DFT results

When the Cu<sub>Zn</sub> defect in wurtzite ZnO (total magnetization (μB): 2 for q = +1, 1 for q = 0) is calculated with HSE06, the transition level above valence band (+1/0) is 0.18 eV and the transition level below conduction band (+1/0) is 2.36 eV.